Calculated properties

triclinic pyridine iodine monochloride (C5H5NICl) [P-1, triclinic] | r2SCAN+rVV10 shifted to the HSE06 gap | direct absorption edge (α = 1 μm⁻¹): 3.03 eV | theoretical onset energy in excess of the band gap Eg: 0.10 eV | direct absorption edge (α = 10 μm⁻¹): 3.29 eV | direct absorption coefficient at 589 nm: 0.00 per μm | theoretical maximum power conversion efficiency of a 0.5 μm thick solar cell from direct absorption: 4.4 %
orthorhombic PbBaGeO4 [P2_12_12_1, orthorhombic] | r2SCAN shifted to the HSE06 gap + SOC | direct absorption edge (α = 1 μm⁻¹): 4.44 eV | theoretical onset energy in excess of the band gap Eg: 0.03 eV | direct absorption edge (α = 10 μm⁻¹): 4.57 eV | direct absorption coefficient at 589 nm: 0.00 per μm | theoretical maximum power conversion efficiency of a 0.5 μm thick solar cell from direct absorption: 0.0 %